Simulation summary

[r2SCAN] polar orthorhombic (Pca21) ZrO2 with Ba on 3.12% of the cation sites and compensating vacancies on 1.56% of the O sites, (001) film at -1% biaxial strain, one quasi-random Zr31BaO63 cell, single domain, axis 1 the long one and 3 along the polarization as counted from fluorite (remark: not checked against measurements): elastic stiffness coefficient c44 (Voigt notation) = 85 GPa, elastic stiffness coefficient c55 (Voigt notation) = 84 GPa, elastic stiffness coefficient c66 (Voigt notation) = 118 GPa
[r²SCAN+rVV10] polar Pca2₁ phase of Hf₀.₅Zr₀.₅O₂ with 6.25 cat.% Sb and compensating vacancies on 1.56% of O sites, stress-free, one quasi-random Hf15Zr15Sb2O63 cell, single domain, axis 1 the long one and 3 along the polarization as counted from fluorite (remark: not checked against measurements): elastic stiffness coefficient c44 (Voigt notation) = 89 GPa, elastic stiffness coefficient c55 (Voigt notation) = 87 GPa, elastic stiffness coefficient c66 (Voigt notation) = 119 GPa